Calculated properties

formula & space group & system & method & result \\
\hline
ZrNb2WO4(AsO4)4 & P4 & - & r2SCAN & mass density 5.05 g/cc; E$_{compound}$ − E$_{competing}$ phases 46 meV/atom; cohesive energy per atom 5.46 eV/atom \\
YSb3Te7Se2 & C2221 & - & an independent-particle absorption spectrum (r²SCAN, shifted to HSE06's gap) & static birefringence Δn (IPA) 0.513; spread of the absorption onset energy E$_{onset}$ between polarisations 0.04 eV; n(0) (IPA) 4.30; ε$_∞$ (IPA) 18.48; theoretical maximum solar cell efficiency for a film 50 nm thick 24.4 %; computed blueshift of the optical absorption onset from the electronic band gap 0.19 eV \\
Nb$_3$VN$_4$ & #187 & - & HSE06 & computed electronic band gap 0.00 eV \\
Ba$_4$Ga$_{10}$Sn$_{13}$ & #217 & - & r2SCAN & cell volume per atom 28.6 Å3/atom \\
Mg$_8$ZnV$_6$O$_{24}$ & #82 & temperature: 300 & Boltzmann equation in the hybrid HSE06 & direction-averaged lattice thermal conductivity κ$_{lat}$ at room temperature from the HSE06 phonon BTE 2.81 W m⁻¹ K⁻¹; lowest principal lattice thermal conductivity (LTC) at room temperature from an HSE06 phonon BTE calculation 1.89 W m⁻¹ K⁻¹; κ$_L$ anisotropy (max/min) at room temperature from the HSE06 phonon BTE 1.73; average frequency-normalised phonon broadening at room temperature at the HSE06 level 2.9 %; HSE06 coherence fraction κ$_C$/(κ$_P$ + κ$_C$) at room temperature 31 % \\
AlHf$_4$S$_8$ & #216 & - & r²SCAN+rVV10 & bulk elastic modulus 79 GPa \\
Be2Si7S16 & I-42m & (100) surface & r2SCAN & surface energy γ 0.09 J/m² \\
orthorhombic SrNbO$_3$ (001) surface & - & - & r2SCAN & workfunction 2.74 eV \\
Ta$_3$V$_2$WC & #227 & - & r2SCAN & direction-averaged CLTE at room temperature (full QHA with r2SCAN) 5.3 ppm/K; degree of cancellation of the positive thermal expansivity contribution by negative-γ phonon modes at room temperature (r2SCAN meta-GGA) 0.00 % \\
PtAsP & #198 & - & HSE06 & computed lowest direct bandgap 1.79 eV \\
AgBiO$_2$ & #29 & - & HSE06+D3 & computed lowest direct bandgap 2.13 eV; mass density 9.14 g/cc; E$_{compound}$ − E$_{competing}$ phases 65 meV/atom \\
Rb$_2$Li$_2$Mg$_3$H$_3$F$_7$ & #71 & - & HSE06 & computed electronic band gap 7.33 eV \\